1. Pd₁₃Fe₃ (Amm2): DFT-r2SCAN largest local moment 3.56 μB, J_s 0.72 T, absolute spin polarisation at the Fermi level 61 %, energy gain of the FM state over the most stable alternative spin configuration 58 meV per magnetic atom